Calculated properties

VPtS2Se2 (C2/m) by PBE+D3(BJ) → density 6.895 g/cm3, mean NN distance 2.430 Å, lattice parameter a 12.16 Å, length of lattice vector b 3.464 Å, cell parameter along the c axis 6.153 Å, lattice angle β of the conventional cell 119.5 deg
Ga5AlN6 (Cm) by GFN1-xTB (tight binding) (remark: without LO-TO splitting) → highest Γ-point phonon frequency 514 1/cm
Sn4C3Ge (P-43m) by SevenNet-0 (machine-learned potential) (remark: without LO-TO splitting) → highest Γ-point phonon frequency 530 1/cm
FeNi (Pm-3m) by r²SCAN → density 8.281 g/cm3, mean NN distance 2.462 Å, lattice parameter a 2.843 Å, average distance from the Ni site to its 8 nearest neighbors 2.462 Å; vs measured: FeNi (tetrataenite, P4/mmm): density = 8.275 g/cm³ (calculated from cell)
HgCd4S4Se (I-4m2) by PET-OMAD-S (machine-learned potential) → second-order elastic constant C44 22.92 GPa
SnGe (P3m1) by LDA (remark: doubtful) → electronic DOS in a window of about ±0.2 eV centered on the Fermi energy 0.151 states/eV per atom
AlBN2 (Amm2), pressurized to 0.5 GPa by rVV10 → electron effective mass m* 0.45 m₀
La4MnFe3Si4 (P-4m2), +4.5% biaxial strain in the (110) plane by MACE-MPA-0 (machine-learned potential) → cell volume per atom 21.4 Å^3/atom
Sr2HfRuO6 (P4/mmm), +1.5% biaxial strain in the (110) plane by SevenNet-l3i5 (machine-learned potential) → elastic strain energy 6.462 meV atom⁻¹, mean biaxial stress (tension positive) 5.087 GPa
Ba2FeTaO6 (P4/mmm), on the lattice of Ba2ScTaO6 by revPBE → net magnetization 0.44 μB/atom
PdAu (Pm-3m) by EAM (force field) (remark: without LO-TO splitting) → highest Γ-point phonon frequency 147 1/cm
ZrReS4 (P-6m2) by vdW-DF → electronic DOS in a window of about ±0.2 eV centered on the Fermi energy 0.528 states/eV per atom